SCAN gives BaSrSn<sub>4</sub>O<sub>6</sub> (barium strontium tin oxide) in Amm2 (remark: doubtful: the cell and its end members may not have kept one structure) a mixing energy relative to BaSn<sub>2</sub>O<sub>3</sub> and SrSn<sub>2</sub>O<sub>3</sub> in the Cmcm structure of -2.751 meV atom⁻¹.